Simulation summary

Within derived from AMSET without the carriers' screening of phonons (r2SCAN's bands fitted to HSE06's, with spin-orbit coupling), and from the phonons' Boltzmann equation (r2SCAN), CuAu-type CuInS$_{2}$ is found to have a peak figure of merit with electrons at 600 K for the lattice scaled from 300 K of 0.097.
ZnAlPS (R3m, no. 160) was studied in derived from AMSET without the carriers' screening of phonons (r2SCAN's bands fitted to HSE06's, with spin-orbit coupling), and from the phonons' Boltzmann equation (r2SCAN+rVV10), where its peak figure of merit with electrons at 600 K for the lattice scaled from 300 K equals 0.089.
BeZnSi$_{2}$P$_{4}$ (I-42m, no. 121) (temperature: 300) was studied in derived from AMSET without the carriers' screening of phonons (r2SCAN's bands fitted to HSE06's, with spin-orbit coupling), and from the phonons' Boltzmann equation (r2SCAN), where its peak figure of merit with electrons at 600 K for the lattice scaled from 300 K equals 0.0922.
Within derived from AMSET without the carriers' screening of phonons (r2SCAN's bands fitted to HSE06's, with spin-orbit coupling), and from the phonons' Boltzmann equation (r2SCAN), ordered CdTe$_{0.2}$S$_{0.8}$ (I-4m2, no. 119) is found to have a peak figure of merit with electrons at 600 K for the lattice scaled from 300 K of 0.105.
Within derived from AMSET without the carriers' screening of phonons (r2SCAN's bands fitted to HSE06's, with spin-orbit coupling), and from the phonons' Boltzmann equation (r2SCAN+rVV10), BaCuScTe3 (Cmcm) is found to have a peak figure of merit with electrons at 600 K for the lattice scaled from 300 K of 0.271.
Within derived from AMSET without the carriers' screening of phonons (r2SCAN's bands fitted to HSE06's, with spin-orbit coupling), and from the phonons' Boltzmann equation (r2SCAN+rVV10), Ta$_{2}$Pd$_{3}$Se$_{8}$ (Pbam, no. 55) is found to have a peak figure of merit with electrons at 600 K for the lattice scaled from 300 K of 0.44.
chalcopyrite ZnGeP2 (I-42d) was studied in derived from AMSET without the carriers' screening of phonons (r2SCAN's bands fitted to HSE06's, with spin-orbit coupling), and from the phonons' Boltzmann equation (r2SCAN), where its peak figure of merit with electrons at 600 K for the lattice scaled from 300 K equals 0.188.
Rb2CuTaTe4 (Fddd) (temperature: 300) was studied in derived from AMSET without the carriers' screening of phonons (r2SCAN's bands fitted to HSE06's, with spin-orbit coupling), and from the phonons' Boltzmann equation (r2SCAN+rVV10), where its peak figure of merit with electrons at 600 K for the lattice scaled from 300 K equals 0.53.
HgCd$_{4}$Ga$_{2}$Se$_{8}$ (I-4m2, no. 119) (temperature: 600, bands: hse06, carriers: electrons, doping: 19) was studied in derived from AMSET without the carriers' screening of phonons (r2SCAN's bands fitted to HSE06's, with spin-orbit coupling), and from the phonons' Boltzmann equation (r2SCAN+rVV10), where its peak figure of merit with electrons at 600 K for the lattice scaled from 300 K equals 0.213.
InSe$_{3}$ (P1, no. 1) was studied in derived from AMSET without the carriers' screening of phonons (r2SCAN's bands fitted to HSE06's, with spin-orbit coupling), and from the phonons' Boltzmann equation (r2SCAN+rVV10), where its peak figure of merit with electrons at 600 K for the lattice scaled from 300 K equals 0.54.
Within derived from AMSET without the carriers' screening of phonons (r2SCAN's bands fitted to HSE06's, with spin-orbit coupling), and from the phonons' Boltzmann equation (r2SCAN+rVV10), CsYZnTe$_{3}$ (Cmcm, no. 63) is found to have a peak figure of merit with electrons at 600 K for the lattice scaled from 300 K of 0.431.
ordered Hg$_{0.25}$Cd$_{0.75}$S (P-43m, no. 215) was studied in derived from AMSET without the carriers' screening of phonons (r2SCAN's bands fitted to HSE06's, with spin-orbit coupling), and from the phonons' Boltzmann equation (r2SCAN+rVV10), where its peak figure of merit with electrons at 600 K for the lattice scaled from 300 K equals 0.186.